According to r²SCAN+rVV10, La6Bi3Sb2Te [C2/m] has an average partial charge on lanthanum by Bader partitioning of 1.57 e, an average partial charge on bismuth by Bader partitioning of -1.57 e, an average partial charge on antimony by Bader partitioning of -1.66 e and an average partial charge on tellurium by Bader partitioning of -1.36 e.
According to r2SCAN meta-GGA, Al6 Cu1 La2 Zn1 [No. 99] has an absolute value of the nuclear quadrupole coupling constant of zinc of 0.504 MHz and a highest Zn NQR frequency of 0.151 MHz.